First-principles data

Within DFT-HSE06, interstitial O in amorphous In-Ga oxide (In:Ga = 3:1) (mean over 3 sites with 3 In around the defect's anion, Fermi level at the conduction band minimum, against ½O2) (remark: a learned potential made the glass; not checked against measurements, and a related check on crystals missed) is found to have an energy of formation for charge state -2 of -0.31 eV.
Within r²SCAN+rVV10, HfCp(NMe2)3 adsorbed on TiN(111), with a full layer of O in the places of the next N, and H on one O in three (molecularly adsorbed at 0.62 per nm²) (remark: an idealized termination; at best metastable, as a reacted form is lower in r2SCAN+rVV10) is found to have a shortest nonbonded C···H distance between adsorbate C and surface H of 2.34 Å, a largest Hf-C bond length change, adsorbed minus free molecule of 0.038 Å and a largest change in d(C–C) from the free to the adsorbed molecule of 0.011 Å.
a two-atom system of uncharged Mg and Mo in free space (lowest-energy state found, μ > 0 for Mo(δ+) polarity) was studied in scalar-relativistic r²SCAN, where its permanent dipole moment (PDM) at R = 1.1 Å equals 0.36 D, its permanent dipole moment (PDM) at R = 1.2 Å equals 0.47 D, its permanent dipole moment (PDM) at R = 1.3 Å equals 0.73 D, its permanent dipole moment (PDM) at R = 1.4 Å equals 0.92 D, its permanent dipole moment (PDM) at R = 1.5 Å equals 1.02 D and its permanent dipole moment (PDM) at R = 1.6 Å equals 0.89 D.
Within PBE0-D3(BJ), gaseous [Mo(OH)5]2 (remark: a ground state's spin is unsure) is found to have an energy of the broken-symmetry singlet relative to the triplet of 0.0 kJ/mol.
the gas-phase reaction AlH2F → AlF + H2 was studied in ωB97M(2)//PBE0-D3(BJ) (remark: not checked against measurements), where its reaction enthalpy at 298 K equals 54.1 kJ/mol.
Within CCSD(T)//ωB97X-D3(BJ), the H-loss channel forming SnCl3⁻ in DEA to gaseous SnHCl3 (remark: not checked against measurements) is found to have a thermochemical onset at 0 K of -1.14 eV.
A neutral Sc atom on Ga's site in clean GaN(0001)-2×2 with Ga adatoms (1.05 nm² cell) was studied in rev-vdW-DF2//r²SCAN+rVV10 (remark: r2SCAN+rVV10 missed its lab check), where its segregation energy from the fifth atomic layer to an adatom's place (negative if favourable) equals 2.58 eV, its segregation energy from the fifth atomic layer to the top atomic layer (a site that bears an adatom) (negative if favourable) equals 0.25 eV, its segregation energy from the fifth atomic layer to the top atomic layer (a threefold site) (negative if favourable) equals -0.65 eV and its relative energy of the impurity in the third vs. the fifth atomic layer (negative if the third is more stable) equals -0.11 eV.
Within optB88-vdW//rev-vdW-DF2, *SiBr3CH3 → *SiBr2CH3 + *Br over Mo(110) (remark: the same calculation in rev-vdW-DF2 missed its lab check; further bonds break past the saddle) is found to have an ETS − EIS, with the adsorbed reactant as initial state of 0.02 eV and a saddle-point energy with respect to the gaseous reactant of -1.04 eV.
Within DFT (LDA), wurtzite ZnO co-doped with Li (25% of cation sites) and B (25% of cation sites) (zero stress, one Zn24Li12B12O48 special quasirandom structure (SQS)) (remark: not checked against measurements) is found to have a clamped static relative permittivity perpendicular to the c axis of 8.35 and an ε∥(0) for E ∥ c at fixed strain of 10.85.
Within LAK with a full core hole on r²SCAN geometries, an O atom (neighbours Ga at 1.81 Å (which has 4 O), Zn at 1.97 Å (4 O), In at 2.08 Å (6 O)) in am-InGaZnO4 (quenched sample no. 6, free of defects, convolved with a 1 eV broadening function, energies calibrated on the observed peak of ZnO) (remark: such values missed their lab check; a learned potential made the glass) is found to have an oxygen K-edge photoabsorption onset (defined by σ reaching 0.25 Mb) of 531.93 eV, a center of gravity of the O K-edge absorption from 528 to 548 eV of 538.53 eV, a 1st peak energy in O K-XANES (of 4 peaks) of 533.9 eV, an energy of the 2nd of 4 peaks in the O K-edge XANES of 535.4 eV, an energy of the 3rd of 4 absorption maxima at the oxygen K edge of 537.8 eV and an O K-edge XANES peak energy (peak 4 of 4) of 545.9 eV.
The reaction BuSH → SH* + C4H9* (BuSH = butanethiol) on H-terminated Ru(0001) with one H atom in every fcc hollow (supercell area of 1.01 nm²) was studied in RPBE//r²SCAN+rVV10 (remark: not checked against measurements), where its ΔEr for forming the adsorbed products from the non-interacting reactants, with the surface annealed equals 1.50 eV.
near-interface H interstitial in nitrided SiO2/4H-SiC on the polar faces (2.1 Å into the 4H-SiC from interface 2, the C face, (000-1), of 4H-SiC against nitrided SiO2, bonded to 1 C at charge +1, bonded to 1 C at charge -1) was studied in DFT-HSE06 (remark: one site in one model; this method missed its lab check), where its (+1/0) charge transition level above the VBM of 4H-SiC equals 1.29 eV, its EC − ε(+1/0) of 4H-SiC equals 1.85 eV, its Fermi level above the amorphous SiO2 VBM at which charge states +1 and 0 have equal formation energy equals 3.58 eV, its energy from the +1/0 transition level up to the amorphous SiO2 CBM equals 3.89 eV, its (0/-1) charge transition level above the VBM of 4H-SiC equals 1.56 eV and its EC − ε(0/-1) of 4H-SiC equals 1.58 eV.
the reaction Al(CH3CH(CH2)CH3)2Cl* → Al(CH3CH(CH2)CH3)2* + Cl* on Al/Ni-terminated NiAl(110) was studied in optB88-vdW//rev-vdW-DF2 (remark: this method puts whole depositions too far uphill), where its ΔEr (each adsorbed species calculated separately) equals 0.24 eV.
Within scalar-relativistic ωB97M-V, a two-atom system of uncharged Ni and Xe in free space (lowest electronic state found, unrestricted calculation) (remark: unlike r2SCAN's) is found to have a twice the total spin projection (2S_z) at 0.4 Å of 2 and a twice the total spin projection (2S_z) at 0.6 Å of 0.00.
Pd on Si's site in beta-Si3N4 in P63/m was studied in DD-RSH-CAM (remark: a charge may not be stable; the carriers may be the host's own), where its highest stable charge q equals 2 e.
the gas-phase ion-pair formation e⁻ + YBr2(NH2) → YBr(NH2)⁺ + Br⁻ + e⁻ was studied in CCSD(T)//ωB97X-D3(BJ) (remark: not checked against measurements), where its thermochemical onset at 0 K equals 7.55 eV.
Within ωB97M-V/SMD//B3LYP-D4 with 12 explicit outer waters plus a DLPNO-CCSD(T) correction found without them, the aqueous half-reaction [Pd(OH)4(H2O)2] + 2 H⁺ + 2 e⁻ ⇌ [Pd(OH)2(H2O)2] + 2 H2O (remark: the method's mean absolute error on like measurements is 0.09 V) is found to have an E°_red (vs. SHE) of 1.52 V.
Within r²SCAN+rVV10//rev-vdW-DF2, *CF3C(O)O → *CF2C(O)O + *F over Rh(211) (remark: not checked against measurements; the slab's lower magnetic state isn't used) is found to have a ΔEr (each adsorbed species calculated separately) of -0.48 eV.
Within harmonic transition-state theory on optB88-vdW//rev-vdW-DF2, dissociation of adsorbed CH3CH(CH2)CH3 into CH3C(CH2)CH3* and H* on Al-terminated Al3Ti(110) (remark: the same calculation in rev-vdW-DF2 missed its lab check on barriers) is found to have a log10(kf/s⁻¹) at 200 °C of 3.9, a log10(kf/s⁻¹) at 300 °C of 5.5, a log10(kf/s⁻¹) at 400 °C of 6.7 and a log₁₀(k_−1/s⁻¹), reverse step, per site with θ = 1 for each reacting adsorbate, T = 300 °C of 6.9.
a single Cu adatom on the Co(0001) surface whose outermost layer is one-quarter Al was studied in RPBE (remark: the same calculation in r2SCAN+rVV10 missed its lab check on metal adatoms; the added element's arrangement is assumed), where its Eb of the adatom relative to the free atom (negative = bound) equals -2.602 eV.
Within r²SCAN+rVV10, the reaction Hf(MeCp)2Me(OMe) → C14H19HfO* + H* (by C-H scission; Hf(MeCp)2Me(OMe) = methoxo(methyl)bis(methylcyclopentadienyl)hafnium) on Cu (111), bare (supercell area of 1.48 nm²) is found to have a q_Bader of the reacting Cu atom at the transition state of 0.16 e, a q_Bader of the reacting C atom at the transition state of -0.65 e and a q_Bader of the reacting H atom at the transition state of -0.13 e.
Within r²SCAN+rVV10, wurtzite AlN co-doped with Ca (16.7% of cation sites) and Zr (16.7% of cation sites) ((0001) film, biaxial strain ε = -1%, one quasi-random cation arrangement in an Al32Ca8Zr8N48 cell) is found to have a cell volume per cation of 24.12 Å^3, a unit-cell c/a ratio of 1.589, a mean wurtzite u value of 0.3856 and an average in-plane normal stress, (σ1 + σ2)/2, tension positive of -2.8 GPa.
Within PBEsol + dilute-defect thermodynamics, orthorhombic AlHf in Cmcm (Hf-rich by 0.2 at.%) (remark: the same calculation in r2SCAN missed its lab check on diffusion in compounds) is found to have a c-axis effective activation energy for diffusion mediated by Al vacancies at 300 °C, E_f + Em of 2.52 eV, a c-axis effective activation energy for diffusion mediated by Hf vacancies at 300 °C, E_f + Em of 5.19 eV, an apparent c-axis diffusion activation energy at 300 °C, Hf antisite–vacancy complex mechanism, formation plus migration of 2.25 eV, an apparent activation energy for diffusion parallel to c by the Al interstitial mechanism at 300 °C, formation and migration energies combined of 5.09 eV and an apparent activation energy for diffusion parallel to c by the Hf interstitial mechanism at 300 °C, formation and migration energies combined of 4.39 eV.
the gas-phase silylation Rh(hfac)(CO)2 + SiH4 → Rh(SiH3)(CO)2 + Hhfac (Hhfac: hexafluoroacetylacetone (enol), hfac: hexafluoroacetylacetonate) was studied in ωB97X-D3(BJ), where its distance between the newly bonded Rh and Si atoms in the first product equals 2.29 Å, its BO_Mayer(Rh–Si) of the new bond in product 1 equals 1.06, its Hirshfeld partial charge on the Rh atom of the first product equals 0.07 e, its distance between the newly bonded H and O atoms in the second product equals 0.99 Å and its Mayer bond order between the newly bonded H and O atoms in the second product equals 0.88.
Within r²SCAN+rVV10, the reaction SiH2Cl* → SiH* + HCl(g) (elimination from an adsorbed fragment; the group's Cl leaves with one of its own H atoms) at the two atoms of one dimer (Si-SiH2Cl and Si-H) on otherwise hydrogen-terminated Si(001) 2x1 surface (surface supercell of 2.36 nm²) is found to have a ΔZPE of the activation barrier, relative to the path's initial state of -0.14 eV and a ZPE correction to the reaction energy, with separated products as the final state of -0.11 eV.
Within PBE0-D3(BJ)//ωB97X-D3(BJ), the gas-phase silylation reaction WO2Cl2 + Si2H6 → WO2(SiH3)Cl + SiH3Cl (remark: not checked against measurements) is found to have an enthalpy of reaction at 298 K of 31.9 kJ/mol.
CH3I surface species on an WSi2(112) slab (tetragonal, Si-terminated) was studied in rev-vdW-DF2, where its ΔZPE_ads equals 0.02 eV, its net charge of the adsorbed species by Bader analysis equals 0.11 e, its work function shift on adsorption at 1 adsorbate per 1.24 nm² equals -0.60 eV and its highest harmonic vibrational frequency of the adsorbate equals 3102 cm-1.
The reaction [C5HF6O2]* + HfCp(NMe2)3 → NMe2* + [C5HF6O2]Hf(C5H5)(NMe2)2* (HfCp(NMe2)3 = (cyclopentadienyl)tris(dimethylamido)hafnium) at a full inhibitor layer of hexafluoroacetylacetone (enol) (bound by Hhfac + OH* → C5HO2F6* + H2O; 2.5 per nm²), less one molecule per cell, on amorphous HfO2 with 6.7 OH per 100 Å² of surface (1.19 nm² surface unit cell, gas-phase pressure of 10 Pa) was studied in transition-state theory on r²SCAN+rVV10 (remark: not checked against measurements; from a constrained structure, not a true saddle; one patch of a glass that a learned potential made; the reference layer relaxed to a lower form; with estimated vibrations), where its log10(A / s⁻¹) for the reaction from the adsorbed state at 250 °C equals 8.1 and its log10(k/s⁻¹) from the adsorbed state at 250 °C equals -10.7.
polar orthorhombic (Pca21) HfO2 with Sn on 6.25% of the cation sites ((001) film at -2% biaxial strain, one quasi-random Hf30Sn2O64 cell, single domain, axis 1 the long one and 3 along the polarization as counted from fluorite) was studied in r²SCAN+rVV10 (remark: not checked against measurements), where its elastic constant C44 equals 104 GPa, its elastic constant C55 equals 108 GPa and its elastic constant C66 equals 159 GPa.
the SiCl2N(CH3)2* → N(CH3)2* + SiCl2* reaction on nickel-terminated δ-Ni2Si(100) (axes b < a < c) was studied in harmonic transition-state theory on r²SCAN+rVV10//rev-vdW-DF2 (remark: the same calculation in rev-vdW-DF2 missed its lab check on barriers), where its log10(kf/s⁻¹) at 200 °C equals 2.3, its log10(kf/s⁻¹) at 300 °C equals 4.3, its log10(kf/s⁻¹) at 400 °C equals 5.6 and its log₁₀(k_−1/s⁻¹), reverse step, per site with θ = 1 for each reacting adsorbate, T = 300 °C equals 6.4.
polar orthorhombic HfO2 (space group 29) with a cation-site Ce fraction of 25% (zero stress, one Hf24Ce8O64 special quasirandom structure (SQS)) was studied in r²SCAN+rVV10 (remark: not checked against measurements), where its polycrystalline bulk modulus in the Hill approximation equals 218 GPa and its Hill-averaged shear modulus equals 97 GPa.
Hf0.5Zr0.5O2:Ga (Pca2₁, 12.5% cation-site substitution, 3.12% of O sites vacant for charge balance) (coherently strained (001) film, -2% biaxial, disorder represented by one Hf14Zr14Ga4O62 quasirandom cell, single ferroelectric domain, 1-axis long, 3-axis parallel to the fluorite-referenced polarization) was studied in r²SCAN+rVV10 (remark: not checked against measurements), where its elastic constant C44 equals 76 GPa, its elastic constant C55 equals 67 GPa and its elastic constant C66 equals 96 GPa.